Compound & Symmetry & Case & Theory & Remark & Result \\
\hline
Ti2TaNb8 & - & slab model of the (001) surface, thickness ≈ 12 Å, indices referred to the ordered cell & r2SCAN & - & work function 3.63 eV \\
K3Ni2F7 & I4/mmm & Se substituting for F (site 3 of 3), 1 in 14 & HSE06 & not the ground state & calculated widest gap near the Fermi level 1.432 eV; calculated gap between filled and empty levels 1.367 eV; net spin moment of the cell 9 μB; largest spin moment on one atom 1.804 μB \\
monoclinic In3Ga3S2Te4 & #8 & 2D slab, 1-layer-thick film & rVV10 & - & calculated band gap 1.03 eV \\
rhombohedral Ta3C2 & #166 & (11-20) face, d_slab = 10.9 Å & r2SCAN & - & work function 3.63 eV \\
monoclinic HfTiSnS6 & #8 & - & HSE06+D3(BJ) & - & calculated band gap 1.32 eV \\
orthorhombic SrS2O & #41 & - & LDA & doubtful: it includes the strain energy of another functional's geometry & energy of mixing from SrS3 and SrO3 in the Aea2 structure 95.02 meV/atom \\
orthorhombic MgCd2Zn3Te6 & #25 & - & r2SCAN & - & lattice constant a 4.452 Å; lattice constant b 4.455 Å; lattice constant c 19.10 Å \\
rhombohedral Sr2Rh3Sn & #166 & Pb_{Sn}, 1 out of 4 & LDA & - & density of states within about 0.4 eV of the Fermi level 0.638 states/eV per atom \\
hexagonal La3Y2Sn3 & #193 & In_{Sn}, 1 out of 12 & PET-OMAD-S (machine-learned potential) & - & substitution energy 0.83 eV \\
monoclinic AuSn3Sb & #14 & (0 1 0) face, d_slab = 6.7 Å & r2SCAN & - & density of states within about 0.2 eV of the Fermi level 0.329 states/eV per atom \\
B1 magnesium selenide & - & Ir_{Mg}, 1 out of 16 & WC & doubtful: it includes the strain energy of another functional's geometry & substitution energy 4.30 eV \\
tetragonal Y2SbTe & #123 & (1 1 0) face, d_slab = 18.3 Å & PBEsol & doubtful & work function 3.42 eV \\